Simulation summary

## amorphous Si3N4 surface with 4.3 NH2 nm⁻² and 4.3 NH nm⁻², tetrakis(dimethylamido)zirconium adsorbed, surface cell area 1.16 nm²
r2SCAN+rVV10 results
remark: one patch of a glass that a learned potential made; the slab has a lower form
change in the cell's dipole moment on adsorption (positive if its positive end points outward): -0.50 e Å
zero-point correction to the adsorption energy: 0.07 eV
harmonic entropy of adsorption (250 °C, 1 bar): -248 J/(mol K)

## gaseous GeF(OH)2, name: fluorodihydroxogermanium
ωB97M-V//ωB97X-D3(BJ) results
Ge 4s share of the extra electron's orbital in the relaxed anion: 32 %
Ge 4p share of the extra electron's orbital in the relaxed anion: 27 %
O 2p share of the extra electron's orbital in the relaxed anion: 26 %
F 2p share of the extra electron's orbital in the relaxed anion: 7 %
root-mean-square radius of the extra electron's orbital in the relaxed anion: 1.8 Å

## t-phase HfO2 (P42/nmc) with 12.5% Al (cation-site basis) and 3.12% compensating O vacancies (O-site basis), film constrained in plane to the (001) net of the polar phase, biaxially strained by +2%, own lowest-energy orientation, alloy modeled by one Hf28Al4O62 SQS
r²SCAN results
remark: the same calculation in r2SCAN+rVV10 missed its lab check; the tetragonal cell is distorted, and is tetragonal only on average
mean static permittivity (at fixed strain): 26.9
static permittivity normal to the film (at fixed strain, with its fourfold axis in the film's plane): 28.4
lowest principal static permittivity (at fixed strain): 18.8
middle principal static permittivity (at fixed strain): 27.6
highest principal static permittivity (at fixed strain): 34.3

## vacancy-compensated La-doped Pca2₁ Hf0.5Zr0.5O2, La on 12.5% of cation sites and vacancies on 3.12% of O sites, (111)-oriented film, ε = +2% (biaxial), one Hf14Zr14La4O62 special quasirandom structure, monodomain, x1 along the long cell axis, x3 along P referenced to fluorite
r2SCAN+rVV10 results
remark: not checked against measurements; the polar phase is strongly distorted
elastic constant C44: 67 GPa
elastic constant C55: 51 GPa
elastic constant C66: 66 GPa

## Ti3Pd5 (P4/mmm), r2SCAN structure
r²SCAN results
remark: the lattice has imaginary phonons at 295 K in one or more functionals
ballistic conductance per area (across the (001) plane): 0.320 ×10¹⁵ S/m²
ballistic conductance per area (across the (100) plane): 0.612 ×10¹⁵ S/m²
ballistic conductance per area (across the (110) plane): 0.616 ×10¹⁵ S/m²
ballistic conductance per area (across the (101) plane): 0.594 ×10¹⁵ S/m²
ballistic conductance per area (across the (111) plane): 0.608 ×10¹⁵ S/m²

## CH2C(C)CH adsorbed on Ru/Si-terminated CsCl-type RuSi(110)
rev-vdW-DF2 results
remark: this method missed its lab check
formation energy (against CH4(g) and H2(g)): 5.60 eV

## amorphous InGaZnO4 cooled from the melt at 3 K/ps, Zn atom (bonded to 4 O; 3.66 Å from the defect) at an O vacancy holding one H (charge +1; as H on metal; the missing O was bonded to 1 Ga and 3 Zn; nearest metals Ga at 1.8 Å, Zn at 1.9 Å, Zn at 2.9 Å, Zn at 3.1 Å and Ga at 3.3 Å)
r²SCAN results
remark: not checked against measurements; a learned potential made the glass; includes a lasting rearrangement of the glass; without the cell's charged background, about 0.2 eV higher per unit of positive charge; with the core hole its sign may differ
initial-state Zn 1s binding-energy shift (relative to its element's mean in the defect-free film): -0.25 eV
initial-state Zn 1s binding-energy shift (relative to the same atom without the defect): -0.01 eV

## the reaction TiF* → Ti* + F* on Si/Ti-terminated Ti5Si3(0001)
harmonic transition-state theory on r2SCAN+rVV10//rev-vdW-DF2 results
remark: the same calculation in rev-vdW-DF2 missed its lab check on barriers; run without spin, with rev-vdW-DF2's change with spin added; the program warned about an electronic state
log10 of the backward rate constant in s⁻¹ (300 °C, per site at unit coverages): 3.4

## dissociation of adsorbed SiH3Cl into adsorbed SiH2Cl and an adsorbed H atom on Si-terminated PtSi(011) (axes b < a < c)
RPBE//rev-vdW-DF2 results
remark: the reactant is unbound in this method, so this means little
activation barrier from the adsorbed reactant: 0.37 eV

## gallium nitride (GaN), Cu_Ga defect, charge -1, spin 1/2, about Cs symmetry, nucleus: N with 3 Ga at 1.90 to 1.91 Å and 1 Cu at 2.05 Å, 2.05 Å from the atom with the most spin
DD-PBE0 on HSE06 geometries results
isotropic ¹⁴N hyperfine coupling a: 2.59 MHz
axial ¹⁴N hyperfine coupling b (A∥ = a + 2b): 1.83 MHz
quadrupole coupling eQVzz/h of ¹⁴N: -1.14 MHz
net spin on the atom (in its Voronoi cell): 0.030 electrons

## polar orthorhombic (Pca21) HfO2 with Sr on 3.12% of the cation sites and compensating vacancies on 1.56% of the O sites, (001) film at -1% biaxial strain, one quasi-random Hf31SrO63 cell
LDA results
remark: not checked against measurements
calculated band gap (counting any defect levels): 3.68 eV

## fcc Ag Σ9 (111)/(-1-15) [1-10] asymmetric tilt GB
PBEsol results
remark: not checked against measurements; may depend on the cell's size
work of separation: 1.74 J/m²

## Pt_3 on fully CH3-terminated Si(111) (one CH3 on each top Si atom), no chemical reaction with the support
rev-vdW-DF2 results
remark: the same calculation in r2SCAN+rVV10 missed its lab check; may include a change of the surface itself; a lower flat form between the capping groups may have been missed; rests on an intact structure that is metastable against reacting with the surface
energy of the heaped or upright form less the flat-lying form: -1.73 eV

## [GeF(OH)5]2- in aqueous media, octahedral, spin multiplicity 1
B3LYP-D4/C-PCM with no outer waters results
highest harmonic wavenumber: 3812 cm-1

## α-cristobalite SiO2(101) with 4.9 single silanols per nm², C atom (in C6H16HfN2; bonded to 3 H and N; one of 2 alike) of the adsorbed product of the step O-H* + O-Hf(NEtMe)3* → (O)2Hf(NEtMe)2* + HNEtMe (earlier: Hf(NEtMe)4 binds at O-H and loses NEtMe as HNEtMe), coverage 0.61 per nm²
r2SCAN+rVV10 results
remark: the product may have lower forms
shortest bond length C-H: 1.09 Å
longest bond length C-H: 1.10 Å
bond length C-N: 1.46 Å
height above the adsorbate-free surface's top heavy atom: 3.0 Å

## a 5-layer stack of GaS in AbbA CaaC AbbA CaaC AbbA stacking, sites lettered from the bottom, anions in capitals
LDA results
remark: not checked against measurements
lattice constant (fixed at the lone layer's): 3.532 Å
electrostatic potential step (vacuum above minus below): 0.0 mV
out-of-plane 2D polarization (positive upward): 0.000 pC/m

## gas-phase dissociative electron attachment e⁻ + GeCl2(NMe2) → GeCl2 + NMe2⁻
ωB97M-V//ωB97X-D3(BJ) results
remark: not checked against measurements
thermochemical threshold energy at 0 K: 0.68 eV

## amorphous Si36F8O68 representing fluorosilicate glass (SiOF) with 7 at.% F, reaction Si-O + H2O → Si-OH + H-O of one molecule with one Si-O bond, mean value for 3 representative bonds
r2SCAN+rVV10 results
remark: this method missed its lab check on reaction energies; the glass is a bond-switching model
reaction energy (from the free gas and the empty glass, negative if favourable): 0.28 eV

## gas-phase dissociative ionization e⁻ + B(OEt) → B⁺ + OEt + 2 e⁻
ωB97M-V//ωB97X-D3(BJ) results
remark: not checked against measurements; a structure keeps a stray imaginary mode
thermochemical threshold energy at 0 K: 14.53 eV

## elementary step Al(CH3)2* + * → Al(CH3)* + CH3* on Mo(321)
rev-vdW-DF2 results
Al-C distance in the transition state (breaking bond): 2.77 Å
magnitude of the transition state's imaginary frequency (rigid slab): 94 cm-1
net Bader charge on the adsorbate in the transition state: 0.11 e
zero-point correction to the forward barrier: -0.02 eV

## t-phase Hf0.5Zr0.5O2 (P42/nmc) with 6.25% Ca (cation-site basis) and 3.12% compensating O vacancies (O-site basis), fully relaxed, single Hf15Zr15Ca2O62 SQS
PBEsol results
remark: the same calculation in r2SCAN+rVV10 missed its lab check; the tetragonal cell is distorted, and is tetragonal only on average
mean static permittivity (at fixed strain): 40.0
lowest principal static permittivity (at fixed strain): 27.1
middle principal static permittivity (at fixed strain): 34.4
highest principal static permittivity (at fixed strain): 58.6

## N vacancy near the interface of SiO2 on Si3N4, a-Si3N4 side, 4.6 Å from interface 1, site with 3 Si nearest neighbors
HSE06 results
remark: one site in one model; the glass itself may hold the carrier; not converged with the cell's size; this method missed its lab check
transition level above valence band of amorphous Si3N4 (+2/+1): 0.27 eV
transition level below conduction band of amorphous Si3N4 (+2/+1): 4.17 eV
transition level above valence band of amorphous SiO2 (+2/+1): 2.68 eV
transition level below conduction band of amorphous SiO2 (+2/+1): 4.79 eV
transition level above valence band of amorphous Si3N4 (-2/-3): 4.20 eV
transition level below conduction band of amorphous Si3N4 (-2/-3): 0.25 eV

## exchange reaction NbF5(g) + TiCl4(g) → NbClF4(g) + TiCl3F(g)
PW6B95-D3(BJ)//ωB97X-D3(BJ) results
remark: not checked against measurements
reaction enthalpy at 298 K: 4.6 kJ/mol

## precursor complex for the gas-phase AlH(CH3)2 + SiCl2 → Al(SiHCl2)(CH3)2 insertion, multiplicity: singlet
ωB97M-V//ωB97X-D3(BJ) results
remark: not checked against measurements
enthalpy at 298 K relative to the separated reactants: -71.2 kJ/mol

## gaseous AlH3(SMe2), name: (dimethyl sulfide)trihydridoaluminium
r2SCAN-D4//ωB97X-D3(BJ) results
remark: not checked against measurements
vertical ionization energy: 9.46 eV
adiabatic ionization energy: 8.59 eV
adiabatic electron affinity (the anion is in loosely held pieces): 0.57 eV
anion vertical detachment energy (the anion is in loosely held pieces): 3.57 eV

## Rh(cyclo-CCHCHCHCH)(CH2CHCHCH2) adsorbed on the Rh(111) surface
rev-vdW-DF2 results
net Bader charge on the adsorbate: -0.16 e
work function change on adsorption (one adsorbate per 1.57 nm²): -0.99 eV
highest harmonic wavenumber of the adsorbate: 3112 cm-1

## NH2/CoSi(100) with mixed Co/Si termination
RPBE//rev-vdW-DF2 results
remark: the same calculation in rev-vdW-DF2 missed its lab check
formation energy (against NH3(g) and H2(g)): -0.54 eV

## amorphous In-Ga oxide (In:Ga = 3:1), O atom (neighbours Ga at 1.91 Å (which has 5 O), In at 2.09 Å (5 O), In at 2.35 Å (6 O), In at 2.40 Å (6 O); 2.88 Å from the defect) at an O vacancy (charge +2; the missing O was bonded to 2 In and 1 Ga; nearest metals In at 2.1 Å, Ga at 2.4 Å, In at 2.8 Å, In at 3.1 Å and In at 3.5 Å)
HSE06 on r2SCAN geometries results
remark: such values missed their lab check; a learned potential made the glass; includes a lasting rearrangement of the glass; the sign means little, as η is near 1
quadrupole coupling C_Q of ¹⁷O: -2.83 MHz
field-gradient asymmetry η: 0.87

## rutile polymorph of TiO2, (111) film of C2/m symmetry, in-plane lattice interpolated 50% of the way from unstrained to IrO2, rutile prototype axes a ≤ b
PBEsol on r2SCAN+rVV10 geometries results
remark: this method missed its lab check; its symmetry isn't settled
optical permittivity along a: 7.33
optical permittivity along b: 7.33
optical permittivity along c: 8.72

## Cu2O(100) slab with 5.6 bridge-bonded OH per nm² (native Cu oxide model), reaction [C2H5O]* + Ru(tmm)(CO)3 → [C2H5O]Ru(tmm)(CO)2* + CO (Ru(tmm)(CO)3 = tricarbonyl(trimethylenemethane)ruthenium) at a full inhibitor layer of ethanol (bound by EtOH + OH* → C2H5O* + H2O; 5.6 per nm²), supercell area 1.43 nm², p_gas = 10 Pa
transition-state theory on rev-vdW-DF2//r2SCAN+rVV10 results
remark: not checked against measurements; from a constrained structure, not a true saddle; the final products' energy is unknown; with estimated vibrations
log10 of the net rate per site in s⁻¹, ignoring competing reactions (150 °C): -47.0
log10 of the net rate per site in s⁻¹, ignoring competing reactions (250 °C): -38.2
log10 of the net rate per site in s⁻¹, ignoring competing reactions (350 °C): -32.1

## the aqueous cleavage of the Si-O bond of Si(CH3)3-OSiH3 (a cluster model of a low-k organosilicate) by acid hydrolysis with H3O⁺, 3 further explicit waters, etchant at 1 mol/L, direct path with no adduct
ωB97M-V/C-PCM//B3LYP-D4 results
remark: this method missed its lab check; probably too high, as the hydronium must stay beside the bond
Gibbs energy of the reactant complex relative to the separated reactants (25 °C): 40.2 kJ/mol
Gibbs energy of the transition state relative to the separated reactants (Si-O forms, Si-O breaks and 2 H transfers, 25 °C): 98.4 kJ/mol
Gibbs energy of the product complex relative to the separated reactants (25 °C): 53.9 kJ/mol

## tetragonal SnO2 (P42/mnm) with 4.17% of the Sn atoms replaced by Sb (1.1×10²¹ cm⁻³), periodic neutral impurities, r2SCAN lattice of the undoped host, spin-orbit coupling neglected
TASK on r2SCAN geometries results
remark: the same calculation in HSE06 missed its lab check
optical effective mass of the electrons: 0.410 m_e
unscreened plasma energy: 1.97 eV